{"compound": "Cu2Ti3Li", "space_group": "P4/nmm", "method": "r2SCAN+rVV10", "atomic volume [A^3/atom]": 15}
{"compound": "6H-perovskite Ir2CeBa3O9", "method": "HSE06", "computed Eg (direct) [eV]": 1.53}